DFT results

Calculations on AlNbO6Sr2 [P4/mmm, no. 123] (-0.75% uniaxial deformation along [100]) with PET-OMAD-S (machine-learned potential) yield a total energy per atom referenced to zero strain of 0.639 meV per atom and a uniaxial stress (+ tensile, − compressive) of -2.330 GPa. With MACE-MPA-0 (machine-learned potential), we obtain for AlGa3La2Ni2 [Amm2, no. 38] (biaxially strained by +3% in the (010) plane, cell otherwise fixed) a total energy per atom referenced to zero strain of 20.03 meV per atom and a half-trace of the in-plane stress tensor (compression negative) of 4.939 GPa. With PBE+D3(BJ), we obtain for wurtzite GaN (biaxial ε∥ = +1.5%, (11-20) plane) a total energy per atom referenced to zero strain of 5.580 meV per atom and a half-trace of the in-plane stress tensor (compression negative) of 5.465 GPa. With PET-OMAD-S (machine-learned potential), we obtain for GaHgInTe4 [I-4, no. 82] (biaxially strained by +2.25% in the (001) plane, cell otherwise fixed) a total energy per atom referenced to zero strain of 5.037 meV per atom and a half-trace of the in-plane stress tensor (compression negative) of 1.024 GPa. Calculations on MgNbO6Ta [P-421m, no. 113] (biaxial ε∥ = +3%, (100) plane) with SevenNet-l3i5+D3(BJ) (machine-learned potential) yield a total energy per atom referenced to zero strain of 16.16 meV per atom and a half-trace of the in-plane stress tensor (compression negative) of 7.473 GPa. With rigid-ion Morse (force field), we obtain for BaO6SrTi2 [P4/mmm, no. 123] (biaxial ε∥ = +1.5%, (100) plane) a total energy per atom referenced to zero strain of 3.729 meV per atom and a half-trace of the in-plane stress tensor (compression negative) of 3.133 GPa. With SevenNet-l3i5 (machine-learned potential), we obtain for Ir3O8Ta [Cmmm, no. 65] (-2.25% uniaxial deformation along [001]) a total energy per atom referenced to zero strain of 4.757 meV per atom and a uniaxial stress (+ tensile, − compressive) of -5.712 GPa. Calculations on stishovite (O2Si) [P42/mnm, no. 136] ([100]–[001] shear strain: +3.6%) with DFT-LDA yield a total energy per atom referenced to zero strain of 7.865 meV per atom and a shear stress component of 9.052 GPa. With MACE-MPA-0 (machine-learned potential), we obtain for NiPdSi2 [Pmc21, no. 26] (+2% uniaxial deformation along [001]) a total energy per atom referenced to zero strain of 2.494 meV per atom and a uniaxial stress (+ tensile, − compressive) of 2.943 GPa. With GGA-PBEsol, we obtain for MoO6W [Imma, no. 74] ([010] axis strained by +1.5%, remaining dimensions unchanged) a total energy per atom referenced to zero strain of 4.411 meV per atom and a uniaxial stress (+ tensile, − compressive) of 7.373 GPa. With r²SCAN, we obtain for Cd4SSe2Te [P3m1, no. 156] (biaxial ε∥ = +0.75%, (0001) plane) a total energy per atom referenced to zero strain of 0.654 meV per atom and a half-trace of the in-plane stress tensor (compression negative) of 0.599 GPa. Calculations on RbZn4As3 [P4/mmm] (+1.6% uniaxial strain along [110]) with TPSS yield a total energy per atom referenced to zero strain of -0.254 meV per atom and a uniaxial stress (+ tensile, − compressive) of 0.682 GPa. With GGA-PBE, we obtain for wurtzite AlN [P63mc] (-1% biaxial strain in the (0001) plane) a total energy per atom referenced to zero strain of 3.136 meV per atom and a half-trace of the in-plane stress tensor (compression negative) of -4.682 GPa. With DFT-LDA, we obtain for MoSSe [P-6m2, no. 187] (biaxial ε∥ = +1%, (0001) plane) a total energy per atom referenced to zero strain of 2.797 meV per atom and a half-trace of the in-plane stress tensor (compression negative) of 2.565 GPa. With r2SCAN+rVV10, we obtain for H12N6O4Pd [C2/m, no. 12] (biaxial ε∥ = +1.2%, (001) plane) a total energy per atom referenced to zero strain of 0.041 meV per atom and a half-trace of the in-plane stress tensor (compression negative) of 0.540 GPa. With GGA-PBEsol, we obtain for Mg3Sb2 [P-3m1] (-1% biaxial strain in the (10-10) plane) a total energy per atom referenced to zero strain of 1.198 meV per atom and a half-trace of the in-plane stress tensor (compression negative) of -0.754 GPa. Calculations on a nanosheet of S3Se3Sn2Ti (uniaxial strain of +1% parallel to the shortest primitive vector, no Poisson relaxation) with GGA-PBEsol yield a total energy per atom referenced to zero strain of 0.637 meV per atom and a uniaxial stress (tension positive) of 0.597 N/m. Calculations on Ga4N3P [P3m1, no. 156] (biaxial ε∥ = -4.5%, (10-10) plane) with PET-OMat-S (machine-learned potential) yield a total energy per atom referenced to zero strain of 48.12 meV per atom and a half-trace of the in-plane stress tensor (compression negative) of -13.02 GPa. With LAK, we obtain for Cd2Mg2Se3Te [Cm, no. 8] (biaxial ε∥ = +2.4%, (001) plane) a total energy per atom referenced to zero strain of 5.953 meV per atom and a half-trace of the in-plane stress tensor (compression negative) of 1.354 GPa. With PET-OMAD-S (machine-learned potential), we obtain for w-BN [P63mc, no. 186] ([1-100] axis strained by +2%, remaining dimensions unchanged) a total energy per atom referenced to zero strain of 6.212 meV per atom and a uniaxial stress (+ tensile, − compressive) of 16.67 GPa. Calculations on Br6K2Se [Fm-3m, no. 225] (-1% uniaxial deformation along [111]) with GGA-PBE yield a total energy per atom referenced to zero strain of 0.241 meV per atom and a uniaxial stress (+ tensile, − compressive) of -0.174 GPa. Calculations on rhombohedral Bi2Se3 (biaxial ε∥ = +2%, (0001) plane) with optB88-vdW yield a total energy per atom referenced to zero strain of 5.664 meV per atom and a half-trace of the in-plane stress tensor (compression negative) of 1.470 GPa. Calculations on S [Pbam, no. 55] (-1% uniaxial deformation along [001]) with DFT-LDA (remark: doubtful) yield a total energy per atom referenced to zero strain of 1.398 meV per atom. Calculations on GeSiO4 [I41md] (-1% biaxial strain in the (001) plane) with GGA-PBEsol yield a total energy per atom referenced to zero strain of 2.560 meV per atom and a half-trace of the in-plane stress tensor (compression negative) of -4.590 GPa.